Computed values

HSE06 predicts that an Al atom (bonded to 5 O at 1.82 to 2.01 Å; 1.7 Å from the defect's centre; 1.9 Å into the amorphous Al2O3 from the interface at the C face (000-1) of 4H-SiC) at an O vacancy (charge +2; 2.1 Å into the amorphous Al2O3 from the interface at the C face (000-1) of 4H-SiC) in a stack of Al₂O₃ on (0001)-oriented SiC (4H polytype) (remark: one small model of the interface; includes a wider rearrangement of the stack) has a ground-state IAO charge of Al of 1.28 e.
HSE06 gives an Al atom (bonded to 1 H at 1.63 Å and 3 O at 1.71 to 1.74 Å; bonded to the added H; 2.3 Å into the amorphous Al2O3 from the interface) at an O vacancy with added 2 H (charge 0; 2.2 Å into the amorphous Al2O3 from the interface) in a stack of amorphous SiO₂ capped with amorphous Al₂O₃ (remark: one small model of the interface) a ground-state IAO charge of Al of 1.24 e.